Relaxed structures from a DFT study of the Si adatom on Pd-terminated Fe2P-type Pd2Si(11-20)

They can include metastable forms and reference structures, such as a clean host or a free molecule. Learned potentials proposed many of the starting structures, and made any amorphous part.

A slab (Pd51Si28), relaxed in r2SCAN with the first 33 atoms held:
79
Lattice="10.5036 0 0 0 11.2088 0 0 0 24" pbc="T T F"
Pd 0 1.483 6.5
Pd 3.501 1.483 6.5
Pd 7.002 1.483 6.5
Pd 0 9.725 6.5
Pd 3.501 9.725 6.5
Pd 7.002 9.725 6.5
Si 1.751 0 7.356
Si 5.252 0 7.356
Si 8.753 0 7.356
Si 0 3.736 7.356
Si 3.501 3.736 7.356
Si 7.002 3.736 7.356
Si 0 7.472 7.356
Si 3.501 7.472 7.356
Si 7.002 7.472 7.356
Pd 1.751 5.604 8.045
Pd 5.252 5.604 8.045
Pd 8.753 5.604 8.045
Pd 1.751 2.206 8.63
Pd 5.252 2.206 8.63
Pd 8.753 2.206 8.63
Pd 1.751 9.003 8.63
Pd 5.252 9.003 8.63
Pd 8.753 9.003 8.63
Pd 0 0 9.069
Pd 3.501 0 9.069
Pd 7.002 0 9.069
Pd 0 4.121 9.736
Pd 3.501 4.121 9.736
Pd 7.002 4.121 9.736
Pd 0 7.088 9.736
Pd 3.501 7.088 9.736
Pd 7.002 7.088 9.736
Si 0.033 1.864 10.596
Si 6.905 1.857 10.645
Si 1.739 5.584 10.571
Si 5.26 5.641 10.618
Si 8.746 5.609 10.589
Si 3.489 9.341 10.573
Si 7.025 9.341 10.587
Si 10.474 9.354 10.561
Si 3.602 1.879 10.675
Pd 5.262 0.037 11.302
Pd 8.687 0.195 11.295
Pd 1.833 0.284 11.301
Pd 8.698 3.256 11.675
Pd 1.864 3.283 11.809
Pd 5.258 3.427 11.845
Pd 1.688 7.872 11.79
Pd 5.251 7.879 11.803
Pd 8.82 7.855 11.809
Pd 0.003 5.501 12.268
Pd 3.433 5.655 12.268
Pd 7.043 5.616 12.373
Pd 3.413 9.812 12.912
Pd 7.075 9.763 12.938
Pd 0.027 9.902 12.87
Pd 10.475 1.56 12.998
Pd 6.858 1.523 13.215
Pd 3.755 1.51 13.277
Si 7.852 3.818 13.802
Si 0.051 7.537 13.784
Si 8.771 0.009 13.904
Si 1.755 0.128 13.886
Si 3.379 7.469 13.915
Si 5.271 10.942 13.853
Si 3.165 3.957 13.959
Si 7.032 7.366 14.071
Si 10.477 3.834 14.17
Si 5.362 3.177 14.357
Pd 1.6 5.74 14.537
Pd 5.062 5.772 14.482
Pd 8.969 5.847 14.557
Pd 5.225 8.707 14.719
Pd 8.817 8.806 14.755
Pd 1.695 8.886 14.791
Pd 1.687 2.404 14.905
Pd 8.899 2.168 15.086
Pd 6.867 4.119 15.822

A slab (Pd51Si28), relaxed in r2SCAN with the first 33 atoms held:
79
Lattice="10.5036 0 0 0 11.2088 0 0 0 24" pbc="T T F"
Pd 0 1.483 6.5
Pd 3.501 1.483 6.5
Pd 7.002 1.483 6.5
Pd 0 9.725 6.5
Pd 3.501 9.725 6.5
Pd 7.002 9.725 6.5
Si 1.751 0 7.356
Si 5.252 0 7.356
Si 8.753 0 7.356
Si 0 3.736 7.356
Si 3.501 3.736 7.356
Si 7.002 3.736 7.356
Si 0 7.472 7.356
Si 3.501 7.472 7.356
Si 7.002 7.472 7.356
Pd 1.751 5.604 8.045
Pd 5.252 5.604 8.045
Pd 8.753 5.604 8.045
Pd 1.751 2.206 8.63
Pd 5.252 2.206 8.63
Pd 8.753 2.206 8.63
Pd 1.751 9.003 8.63
Pd 5.252 9.003 8.63
Pd 8.753 9.003 8.63
Pd 0 0 9.069
Pd 3.501 0 9.069
Pd 7.002 0 9.069
Pd 0 4.121 9.736
Pd 3.501 4.121 9.736
Pd 7.002 4.121 9.736
Pd 0 7.088 9.736
Pd 3.501 7.088 9.736
Pd 7.002 7.088 9.736
Si 0.001 1.873 10.598
Si 3.493 1.853 10.567
Si 7.01 1.853 10.567
Si 1.753 5.571 10.602
Si 5.252 5.631 10.553
Si 8.75 5.571 10.602
Si 0 9.374 10.643
Si 3.467 9.345 10.652
Si 7.037 9.345 10.652
Pd 5.251 10.865 11.318
Pd 1.735 11.141 11.294
Pd 8.768 11.144 11.294
Pd 5.252 3.314 11.736
Pd 1.745 7.849 11.741
Pd 8.758 7.852 11.736
Pd 1.813 3.308 11.782
Pd 8.691 3.306 11.78
Pd 5.252 7.924 11.822
Pd 3.551 5.597 12.265
Pd 6.954 5.597 12.267
Pd -0.001 5.496 12.368
Pd 3.618 1.348 12.895
Pd 6.884 1.348 12.895
Pd 0.001 1.533 12.967
Pd 3.314 9.702 13.177
Pd 7.19 9.701 13.177
Pd 10.502 9.923 13.195
Si 10.5 7.596 13.346
Si 3.687 3.667 13.836
Si 6.816 3.667 13.836
Si 1.774 0.181 13.879
Si 8.729 0.184 13.879
Si 5.252 10.997 13.927
Si 3.549 7.318 13.964
Si 6.955 7.317 13.966
Si 0 3.86 14.197
Pd 5.251 5.522 14.515
Pd 2.081 5.366 14.616
Pd 8.42 5.366 14.62
Pd 1.854 2.468 14.743
Pd 8.649 2.469 14.742
Pd 5.252 8.666 14.825
Pd 5.251 2.234 14.888
Pd 1.568 8.136 14.919
Pd 8.933 8.136 14.924
Si 0 6.226 15.462

A slab (Pd51Si28), relaxed in r2SCAN with the first 33 atoms held:
79
Lattice="10.5036 0 0 0 11.2088 0 0 0 24" pbc="T T F"
Pd 0 1.483 6.5
Pd 3.501 1.483 6.5
Pd 7.002 1.483 6.5
Pd 0 9.725 6.5
Pd 3.501 9.725 6.5
Pd 7.002 9.725 6.5
Si 1.751 0 7.356
Si 5.252 0 7.356
Si 8.753 0 7.356
Si 0 3.736 7.356
Si 3.501 3.736 7.356
Si 7.002 3.736 7.356
Si 0 7.472 7.356
Si 3.501 7.472 7.356
Si 7.002 7.472 7.356
Pd 1.751 5.604 8.045
Pd 5.252 5.604 8.045
Pd 8.753 5.604 8.045
Pd 1.751 2.206 8.63
Pd 5.252 2.206 8.63
Pd 8.753 2.206 8.63
Pd 1.751 9.003 8.63
Pd 5.252 9.003 8.63
Pd 8.753 9.003 8.63
Pd 0 0 9.069
Pd 3.501 0 9.069
Pd 7.002 0 9.069
Pd 0 4.121 9.736
Pd 3.501 4.121 9.736
Pd 7.002 4.121 9.736
Pd 0 7.088 9.736
Pd 3.501 7.088 9.736
Pd 7.002 7.088 9.736
Si 3.542 1.862 10.588
Si 6.965 1.861 10.588
Si 10.5 1.865 10.594
Si 1.768 5.586 10.57
Si 5.251 5.633 10.629
Si 8.736 5.588 10.568
Si 3.485 9.347 10.639
Si 7.013 9.346 10.637
Si 0.004 9.378 10.611
Pd 1.766 0.006 11.273
Pd 5.25 10.973 11.295
Pd 8.739 11.2 11.273
Pd 8.779 7.884 11.748
Pd 1.776 3.319 11.791
Pd 8.725 3.324 11.795
Pd 5.254 3.427 11.838
Pd 1.727 7.877 11.752
Pd 5.249 7.898 11.804
Pd 10.502 5.543 12.232
Pd 3.452 5.626 12.345
Pd 7.053 5.631 12.343
Pd 3.601 1.403 12.928
Pd 6.907 1.398 12.925
Pd 10.499 1.45 12.972
Pd 0.006 9.861 13.035
Pd 3.393 9.733 13.094
Pd 7.105 9.729 13.093
Si -0.001 7.51 13.502
Si 1.784 0.108 13.877
Si 8.72 0.095 13.879
Si 10.498 3.748 13.869
Si 3.622 3.783 13.91
Si 6.886 3.783 13.903
Si 5.251 11.086 13.925
Si 3.461 7.368 14.007
Si 7.042 7.37 14.008
Pd 5.256 5.616 14.501
Pd 1.536 5.63 14.602
Pd 8.961 5.637 14.602
Pd 1.826 2.517 14.716
Pd 8.673 2.512 14.721
Pd 5.249 8.669 14.793
Pd 5.256 2.373 14.856
Pd 1.616 8.535 14.917
Pd 8.889 8.543 14.914
Si 10.502 7.002 15.907

A slab (Pd136Si72), relaxed in r2SCAN with the first 88 atoms held:
208
Lattice="14.0048 -11.2088 0 14.0048 11.2088 0 0 0 24" pbc="T T F"
Pd 14.005 -9.725 6.5
Pd 3.501 -1.483 6.5
Pd 7.002 -1.483 6.5
Pd 10.504 -1.483 6.5
Pd 14.005 -1.483 6.5
Pd 17.506 -1.483 6.5
Pd 21.007 -1.483 6.5
Pd 24.508 -1.483 6.5
Pd 3.501 1.483 6.5
Pd 7.002 1.483 6.5
Pd 10.504 1.483 6.5
Pd 14.005 1.483 6.5
Pd 17.506 1.483 6.5
Pd 21.007 1.483 6.5
Pd 24.508 1.483 6.5
Pd 14.005 9.725 6.5
Si 10.504 -7.473 7.356
Si 14.005 -7.473 7.356
Si 17.506 -7.472 7.356
Si 7.002 -3.736 7.356
Si 10.504 -3.736 7.356
Si 14.005 -3.736 7.356
Si 17.506 -3.736 7.356
Si 21.007 -3.736 7.356
Si 1.751 0 7.356
Si 5.252 0 7.356
Si 8.753 0 7.356
Si 12.254 0 7.356
Si 15.755 0 7.356
Si 19.257 0 7.356
Si 22.758 0 7.356
Si 26.259 0 7.356
Si 7.002 3.736 7.356
Si 10.504 3.736 7.356
Si 14.005 3.736 7.356
Si 17.506 3.736 7.356
Si 21.007 3.736 7.356
Si 10.504 7.472 7.356
Si 14.005 7.473 7.356
Si 17.506 7.472 7.356
Pd 8.753 -5.604 8.045
Pd 12.254 -5.604 8.045
Pd 15.755 -5.604 8.045
Pd 19.257 -5.604 8.045
Pd 8.753 5.604 8.045
Pd 12.254 5.604 8.045
Pd 15.755 5.604 8.045
Pd 19.257 5.604 8.045
Pd 12.254 -9.003 8.63
Pd 15.755 -9.003 8.63
Pd 5.252 -2.206 8.63
Pd 8.753 -2.206 8.63
Pd 12.254 -2.206 8.63
Pd 15.755 -2.206 8.63
Pd 19.257 -2.206 8.63
Pd 22.758 -2.206 8.63
Pd 5.252 2.206 8.63
Pd 8.753 2.206 8.63
Pd 12.254 2.206 8.63
Pd 15.755 2.206 8.63
Pd 19.257 2.206 8.63
Pd 22.758 2.206 8.63
Pd 12.254 9.003 8.63
Pd 15.755 9.003 8.63
Pd 0 0 9.069
Pd 3.501 0 9.069
Pd 7.002 0 9.069
Pd 10.504 0 9.069
Pd 14.005 0 9.069
Pd 17.506 0 9.069
Pd 21.007 0 9.069
Pd 24.508 0 9.069
Pd 10.504 -7.088 9.736
Pd 14.005 -7.088 9.736
Pd 17.506 -7.088 9.736
Pd 7.002 -4.121 9.736
Pd 10.504 -4.121 9.736
Pd 14.005 -4.121 9.736
Pd 17.506 -4.121 9.736
Pd 21.007 -4.121 9.736
Pd 7.002 4.121 9.736
Pd 10.504 4.121 9.736
Pd 14.005 4.121 9.736
Pd 17.506 4.121 9.736
Pd 21.007 4.121 9.736
Pd 10.504 7.088 9.736
Pd 14.005 7.088 9.736
Pd 17.506 7.088 9.736
Si 14.005 -9.342 10.607
Si 8.753 -5.604 10.594
Si 12.254 -5.604 10.594
Si 15.755 -5.604 10.594
Si 19.257 -5.604 10.594
Si 3.501 -1.867 10.607
Si 7.002 -1.867 10.607
Si 10.504 -1.867 10.607
Si 14.005 -1.867 10.607
Si 17.506 -1.867 10.607
Si 21.007 -1.867 10.607
Si 24.508 -1.867 10.607
Si 3.501 1.867 10.607
Si 7.002 1.867 10.607
Si 10.504 1.867 10.607
Si 14.005 1.867 10.607
Si 17.506 1.867 10.607
Si 21.007 1.867 10.607
Si 24.508 1.867 10.607
Si 8.753 5.604 10.594
Si 12.254 5.604 10.594
Si 15.755 5.604 10.594
Si 19.257 5.604 10.594
Si 14.005 9.342 10.607
Pd 1.751 0 11.259
Pd 5.252 0 11.259
Pd 8.753 0 11.259
Pd 12.254 0 11.259
Pd 15.755 0 11.259
Pd 19.257 0 11.259
Pd 22.758 0 11.259
Pd 26.259 0 11.259
Pd 12.254 -7.849 11.824
Pd 15.755 -7.849 11.824
Pd 5.252 -3.359 11.824
Pd 8.753 -3.359 11.824
Pd 12.254 -3.359 11.824
Pd 15.755 -3.359 11.824
Pd 19.257 -3.359 11.824
Pd 22.758 -3.359 11.824
Pd 5.252 3.359 11.824
Pd 8.753 3.359 11.824
Pd 12.254 3.359 11.824
Pd 15.755 3.359 11.824
Pd 19.257 3.359 11.824
Pd 22.758 3.359 11.824
Pd 12.254 7.849 11.824
Pd 15.755 7.849 11.824
Pd 7.002 -5.604 12.287
Pd 10.504 -5.604 12.287
Pd 14.005 -5.604 12.287
Pd 17.506 -5.604 12.287
Pd 7.002 5.604 12.287
Pd 10.504 5.604 12.287
Pd 14.005 5.604 12.287
Pd 17.506 5.604 12.287
Pd 14.005 -9.781 12.975
Pd 3.501 -1.427 12.975
Pd 7.002 -1.427 12.975
Pd 10.504 -1.427 12.975
Pd 14.005 -1.427 12.975
Pd 17.506 -1.427 12.975
Pd 21.007 -1.427 12.975
Pd 24.508 -1.427 12.975
Pd 3.501 1.427 12.975
Pd 7.002 1.427 12.975
Pd 10.504 1.427 12.975
Pd 14.005 1.427 12.975
Pd 17.506 1.427 12.975
Pd 21.007 1.427 12.975
Pd 24.508 1.427 12.975
Pd 14.005 9.781 12.975
Si 10.504 -7.397 13.932
Si 14.005 -7.397 13.932
Si 17.506 -7.397 13.932
Si 7.002 -3.811 13.932
Si 10.504 -3.811 13.932
Si 14.005 -3.811 13.932
Si 17.506 -3.811 13.932
Si 21.007 -3.811 13.932
Si 1.751 0 13.899
Si 5.252 0 13.899
Si 8.753 0 13.899
Si 12.254 0 13.899
Si 15.755 0 13.899
Si 19.257 0 13.899
Si 22.758 0 13.899
Si 26.259 0 13.899
Si 7.002 3.811 13.932
Si 10.504 3.811 13.932
Si 14.005 3.811 13.932
Si 17.506 3.811 13.932
Si 21.007 3.811 13.932
Si 10.504 7.397 13.932
Si 14.005 7.397 13.932
Si 17.506 7.397 13.932
Pd 8.753 -5.604 14.487
Pd 12.254 -5.604 14.487
Pd 15.755 -5.604 14.487
Pd 19.257 -5.604 14.487
Pd 8.753 5.604 14.487
Pd 12.254 5.604 14.487
Pd 15.755 5.604 14.487
Pd 19.257 5.604 14.487
Pd 12.254 -8.719 14.781
Pd 15.755 -8.719 14.781
Pd 5.252 -2.49 14.781
Pd 8.753 -2.49 14.781
Pd 12.254 -2.49 14.781
Pd 15.755 -2.49 14.781
Pd 19.257 -2.49 14.781
Pd 22.758 -2.49 14.781
Pd 5.252 2.49 14.781
Pd 8.753 2.49 14.781
Pd 12.254 2.49 14.781
Pd 15.755 2.49 14.781
Pd 19.257 2.49 14.781
Pd 22.758 2.49 14.781
Pd 12.254 8.719 14.781
Pd 15.755 8.719 14.781

A slab (Pd136Si73), relaxed in r2SCAN with the first 88 atoms held:
209
Lattice="14.0048 -11.2088 0 14.0048 11.2088 0 0 0 24" pbc="T T F"
Pd 14.005 -9.725 6.5
Pd 3.501 -1.483 6.5
Pd 7.002 -1.483 6.5
Pd 10.504 -1.483 6.5
Pd 14.005 -1.483 6.5
Pd 17.506 -1.483 6.5
Pd 21.007 -1.483 6.5
Pd 24.508 -1.483 6.5
Pd 3.501 1.483 6.5
Pd 7.002 1.483 6.5
Pd 10.504 1.483 6.5
Pd 14.005 1.483 6.5
Pd 17.506 1.483 6.5
Pd 21.007 1.483 6.5
Pd 24.508 1.483 6.5
Pd 14.005 9.725 6.5
Si 10.504 -7.473 7.356
Si 14.005 -7.473 7.356
Si 17.506 -7.472 7.356
Si 7.002 -3.736 7.356
Si 10.504 -3.736 7.356
Si 14.005 -3.736 7.356
Si 17.506 -3.736 7.356
Si 21.007 -3.736 7.356
Si 1.751 0 7.356
Si 5.252 0 7.356
Si 8.753 0 7.356
Si 12.254 0 7.356
Si 15.755 0 7.356
Si 19.257 0 7.356
Si 22.758 0 7.356
Si 26.259 0 7.356
Si 7.002 3.736 7.356
Si 10.504 3.736 7.356
Si 14.005 3.736 7.356
Si 17.506 3.736 7.356
Si 21.007 3.736 7.356
Si 10.504 7.472 7.356
Si 14.005 7.473 7.356
Si 17.506 7.472 7.356
Pd 8.753 -5.604 8.045
Pd 12.254 -5.604 8.045
Pd 15.755 -5.604 8.045
Pd 19.257 -5.604 8.045
Pd 8.753 5.604 8.045
Pd 12.254 5.604 8.045
Pd 15.755 5.604 8.045
Pd 19.257 5.604 8.045
Pd 12.254 -9.003 8.63
Pd 15.755 -9.003 8.63
Pd 5.252 -2.206 8.63
Pd 8.753 -2.206 8.63
Pd 12.254 -2.206 8.63
Pd 15.755 -2.206 8.63
Pd 19.257 -2.206 8.63
Pd 22.758 -2.206 8.63
Pd 5.252 2.206 8.63
Pd 8.753 2.206 8.63
Pd 12.254 2.206 8.63
Pd 15.755 2.206 8.63
Pd 19.257 2.206 8.63
Pd 22.758 2.206 8.63
Pd 12.254 9.003 8.63
Pd 15.755 9.003 8.63
Pd 0 0 9.069
Pd 3.501 0 9.069
Pd 7.002 0 9.069
Pd 10.504 0 9.069
Pd 14.005 0 9.069
Pd 17.506 0 9.069
Pd 21.007 0 9.069
Pd 24.508 0 9.069
Pd 10.504 -7.088 9.736
Pd 14.005 -7.088 9.736
Pd 17.506 -7.088 9.736
Pd 7.002 -4.121 9.736
Pd 10.504 -4.121 9.736
Pd 14.005 -4.121 9.736
Pd 17.506 -4.121 9.736
Pd 21.007 -4.121 9.736
Pd 7.002 4.121 9.736
Pd 10.504 4.121 9.736
Pd 14.005 4.121 9.736
Pd 17.506 4.121 9.736
Pd 21.007 4.121 9.736
Pd 10.504 7.088 9.736
Pd 14.005 7.088 9.736
Pd 17.506 7.088 9.736
Si 8.751 -5.567 10.581
Si 12.254 -5.614 10.596
Si 15.755 -5.595 10.596
Si 19.259 -5.642 10.581
Si 3.55 -1.866 10.597
Si 6.949 -1.867 10.604
Si 20.991 -1.876 10.575
Si 24.568 -1.875 10.61
Si 17.609 -1.845 10.574
Si 24.405 1.846 10.574
Si 7.056 1.867 10.604
Si 10.455 1.866 10.597
Si 14.072 1.872 10.601
Si 17.446 1.875 10.61
Si 21.024 1.876 10.575
Si 8.752 5.628 10.598
Si 12.251 5.577 10.598
Si 15.759 5.632 10.598
Si 19.258 5.58 10.598
Si 13.937 9.336 10.601
Si 14.096 -9.373 10.666
Si 10.614 -1.863 10.685
Si 13.913 -1.836 10.666
Si 3.391 1.863 10.685
Pd 22.759 -0.199 11.234
Pd 19.255 0.198 11.234
Pd 8.807 -0.244 11.29
Pd 15.746 -0.125 11.29
Pd 1.734 -0.043 11.296
Pd 12.271 0.044 11.296
Pd 26.268 0.125 11.29
Pd 5.198 0.245 11.29
Pd 12.282 -7.989 11.672
Pd 15.728 -3.219 11.672
Pd 15.782 -7.818 11.838
Pd 5.259 -3.412 11.839
Pd 12.227 -3.391 11.838
Pd 19.275 -3.403 11.806
Pd 22.776 -3.312 11.787
Pd 8.807 -3.243 11.773
Pd 5.198 3.243 11.773
Pd 12.254 3.273 11.757
Pd 19.238 3.311 11.785
Pd 8.746 3.411 11.839
Pd 15.775 3.42 11.839
Pd 22.739 3.403 11.806
Pd 12.235 7.789 11.84
Pd 15.755 7.937 11.756
Pd 10.478 -5.651 12.273
Pd 7.017 -5.607 12.279
Pd 17.532 -5.558 12.272
Pd 20.993 -5.602 12.279
Pd 10.493 5.59 12.294
Pd 14.005 5.604 12.285
Pd 17.516 5.619 12.294
Pd 14.005 -5.605 12.372
Pd 17.681 -1.41 12.915
Pd 20.888 -1.43 12.92
Pd 21.126 1.43 12.92
Pd 24.332 1.41 12.915
Pd 24.573 -1.452 12.994
Pd 3.623 -1.417 12.955
Pd 6.867 -1.409 12.962
Pd 7.138 1.409 12.963
Pd 10.383 1.418 12.955
Pd 14.128 1.465 12.975
Pd 17.442 1.452 12.994
Pd 13.881 9.744 12.975
Pd 14.095 -9.794 13.155
Pd 10.763 -1.454 13.206
Pd 13.914 -1.414 13.155
Pd 3.242 1.454 13.206
Si 13.362 -7.522 13.751
Si 14.646 -3.687 13.75
Si 1.721 -0.274 13.846
Si 12.284 0.274 13.846
Si 17.487 -7.366 13.917
Si 6.881 -3.805 13.918
Si 10.521 -3.843 13.917
Si 8.77 -0.163 13.883
Si 22.724 -0.176 13.898
Si 15.812 -0.037 13.92
Si 26.202 0.038 13.92
Si 5.235 0.163 13.883
Si 19.29 0.176 13.898
Si 7.122 3.806 13.917
Si 17.515 3.822 13.94
Si 10.495 7.386 13.94
Si 10.042 -7.577 13.988
Si 20.785 -3.756 13.961
Si 17.966 -3.631 13.988
Si 10.382 3.844 13.966
Si 14.064 3.849 13.96
Si 21.229 3.756 13.961
Si 13.946 7.361 13.959
Si 17.63 7.366 13.966
Pd 19.291 -5.696 14.483
Pd 8.718 -5.512 14.483
Pd 19.313 5.532 14.483
Pd 12.242 5.578 14.488
Pd 15.769 5.631 14.488
Pd 8.696 5.676 14.483
Pd 11.684 -5.985 14.73
Pd 16.325 -5.223 14.729
Pd 8.7 -2.528 14.687
Pd 22.668 -2.533 14.7
Pd 5.304 2.529 14.687
Pd 19.347 2.533 14.7
Pd 12.228 2.572 14.676
Pd 15.782 8.637 14.675
Pd 15.368 -7.812 14.841
Pd 12.641 -3.395 14.84
Pd 11.925 -8.934 14.88
Pd 5.248 -2.435 14.889
Pd 16.083 -2.275 14.88
Pd 8.757 2.438 14.888
Pd 15.784 2.535 14.852
Pd 12.226 8.673 14.852
Pd 19.357 -2.058 15.04
Pd 22.658 2.058 15.041
Si 14.004 -5.604 15.26

A slab (Pd136Si73), relaxed in r2SCAN with the first 88 atoms held:
209
Lattice="14.0048 -11.2088 0 14.0048 11.2088 0 0 0 24" pbc="T T F"
Pd 14.005 -9.725 6.5
Pd 3.501 -1.483 6.5
Pd 7.002 -1.483 6.5
Pd 10.504 -1.483 6.5
Pd 14.005 -1.483 6.5
Pd 17.506 -1.483 6.5
Pd 21.007 -1.483 6.5
Pd 24.508 -1.483 6.5
Pd 3.501 1.483 6.5
Pd 7.002 1.483 6.5
Pd 10.504 1.483 6.5
Pd 14.005 1.483 6.5
Pd 17.506 1.483 6.5
Pd 21.007 1.483 6.5
Pd 24.508 1.483 6.5
Pd 14.005 9.725 6.5
Si 10.504 -7.473 7.356
Si 14.005 -7.473 7.356
Si 17.506 -7.472 7.356
Si 7.002 -3.736 7.356
Si 10.504 -3.736 7.356
Si 14.005 -3.736 7.356
Si 17.506 -3.736 7.356
Si 21.007 -3.736 7.356
Si 1.751 0 7.356
Si 5.252 0 7.356
Si 8.753 0 7.356
Si 12.254 0 7.356
Si 15.755 0 7.356
Si 19.257 0 7.356
Si 22.758 0 7.356
Si 26.259 0 7.356
Si 7.002 3.736 7.356
Si 10.504 3.736 7.356
Si 14.005 3.736 7.356
Si 17.506 3.736 7.356
Si 21.007 3.736 7.356
Si 10.504 7.472 7.356
Si 14.005 7.473 7.356
Si 17.506 7.472 7.356
Pd 8.753 -5.604 8.045
Pd 12.254 -5.604 8.045
Pd 15.755 -5.604 8.045
Pd 19.257 -5.604 8.045
Pd 8.753 5.604 8.045
Pd 12.254 5.604 8.045
Pd 15.755 5.604 8.045
Pd 19.257 5.604 8.045
Pd 12.254 -9.003 8.63
Pd 15.755 -9.003 8.63
Pd 5.252 -2.206 8.63
Pd 8.753 -2.206 8.63
Pd 12.254 -2.206 8.63
Pd 15.755 -2.206 8.63
Pd 19.257 -2.206 8.63
Pd 22.758 -2.206 8.63
Pd 5.252 2.206 8.63
Pd 8.753 2.206 8.63
Pd 12.254 2.206 8.63
Pd 15.755 2.206 8.63
Pd 19.257 2.206 8.63
Pd 22.758 2.206 8.63
Pd 12.254 9.003 8.63
Pd 15.755 9.003 8.63
Pd 0 0 9.069
Pd 3.501 0 9.069
Pd 7.002 0 9.069
Pd 10.504 0 9.069
Pd 14.005 0 9.069
Pd 17.506 0 9.069
Pd 21.007 0 9.069
Pd 24.508 0 9.069
Pd 10.504 -7.088 9.736
Pd 14.005 -7.088 9.736
Pd 17.506 -7.088 9.736
Pd 7.002 -4.121 9.736
Pd 10.504 -4.121 9.736
Pd 14.005 -4.121 9.736
Pd 17.506 -4.121 9.736
Pd 21.007 -4.121 9.736
Pd 7.002 4.121 9.736
Pd 10.504 4.121 9.736
Pd 14.005 4.121 9.736
Pd 17.506 4.121 9.736
Pd 21.007 4.121 9.736
Pd 10.504 7.088 9.736
Pd 14.005 7.088 9.736
Pd 17.506 7.088 9.736
Si 14.005 -9.35 10.632
Si 8.75 -5.597 10.58
Si 12.254 -5.639 10.6
Si 15.756 -5.639 10.6
Si 19.259 -5.597 10.58
Si 3.488 -1.869 10.612
Si 6.976 -1.88 10.613
Si 10.503 -1.858 10.649
Si 17.507 -1.857 10.649
Si 21.034 -1.88 10.613
Si 24.521 -1.868 10.612
Si 14.005 -1.833 10.642
Si 3.525 1.855 10.605
Si 7.029 1.857 10.585
Si 10.485 1.87 10.578
Si 14.005 1.881 10.573
Si 17.525 1.87 10.579
Si 20.98 1.858 10.585
Si 24.485 1.854 10.605
Si 8.751 5.613 10.593
Si 12.252 5.605 10.595
Si 15.758 5.605 10.596
Si 19.259 5.613 10.593
Si 14.005 9.345 10.608
Pd 8.793 -0.209 11.281
Pd 19.217 -0.209 11.281
Pd 5.261 -0.073 11.256
Pd 12.256 -0.079 11.283
Pd 15.754 -0.077 11.283
Pd 22.749 -0.072 11.256
Pd 1.75 0.026 11.271
Pd 26.26 0.026 11.271
Pd 12.246 -3.338 11.734
Pd 15.764 -3.338 11.734
Pd 12.224 -7.921 11.777
Pd 15.786 -7.921 11.777
Pd 5.242 -3.37 11.826
Pd 22.767 -3.37 11.826
Pd 8.81 -3.326 11.829
Pd 19.199 -3.326 11.829
Pd 5.276 3.314 11.792
Pd 22.733 3.314 11.792
Pd 8.738 3.39 11.835
Pd 12.217 3.368 11.816
Pd 15.793 3.368 11.816
Pd 19.272 3.391 11.836
Pd 12.261 7.843 11.827
Pd 15.749 7.842 11.828
Pd 7.022 -5.59 12.284
Pd 10.479 -5.636 12.274
Pd 17.53 -5.637 12.274
Pd 20.988 -5.591 12.284
Pd 10.498 5.614 12.287
Pd 14.005 5.596 12.286
Pd 17.512 5.614 12.287
Pd 14.005 -5.71 12.374
Pd 7.067 1.369 12.913
Pd 10.439 1.418 12.916
Pd 17.572 1.419 12.917
Pd 20.942 1.369 12.913
Pd 14.004 1.514 12.923
Pd 14.005 -9.767 13.015
Pd 6.988 -1.479 13.002
Pd 21.023 -1.479 13.002
Pd 3.495 -1.448 12.985
Pd 24.514 -1.448 12.985
Pd 3.553 1.384 12.975
Pd 24.457 1.384 12.975
Pd 14.005 9.781 12.973
Pd 10.65 -1.471 13.172
Pd 17.359 -1.47 13.172
Pd 14.005 -1.278 13.177
Si 14.005 -3.606 13.336
Si 10.383 -7.53 13.881
Si 17.627 -7.53 13.881
Si 8.77 -0.091 13.915
Si 19.24 -0.091 13.915
Si 1.754 0.002 13.897
Si 5.284 -0.046 13.912
Si 22.726 -0.046 13.912
Si 26.256 0.001 13.897
Si 12.233 0.182 13.884
Si 15.777 0.184 13.884
Si 7.043 3.771 13.889
Si 10.449 3.809 13.916
Si 17.562 3.809 13.916
Si 20.967 3.771 13.889
Si 10.505 7.391 13.947
Si 14.005 7.386 13.931
Si 17.504 7.39 13.947
Si 10.413 -3.874 13.954
Si 17.596 -3.874 13.954
Si 6.978 -3.848 13.963
Si 21.033 -3.848 13.963
Si 14.004 3.844 13.961
Si 14.005 -7.338 14.214
Pd 8.76 -5.692 14.494
Pd 19.25 -5.692 14.493
Pd 8.742 5.584 14.491
Pd 12.245 5.597 14.486
Pd 15.764 5.597 14.486
Pd 19.268 5.585 14.491
Pd 11.934 -5.812 14.634
Pd 16.075 -5.812 14.634
Pd 12.214 2.511 14.746
Pd 15.796 2.513 14.745
Pd 12.211 -8.752 14.776
Pd 15.799 -8.752 14.776
Pd 5.241 -2.506 14.814
Pd 8.713 -2.519 14.819
Pd 19.297 -2.519 14.818
Pd 22.769 -2.506 14.815
Pd 5.362 2.38 14.788
Pd 8.747 2.426 14.794
Pd 19.263 2.426 14.795
Pd 22.648 2.381 14.788
Pd 12.264 8.71 14.787
Pd 15.745 8.71 14.787
Pd 12.41 -3.034 14.877
Pd 15.6 -3.034 14.878
Si 14.005 -4.922 15.472
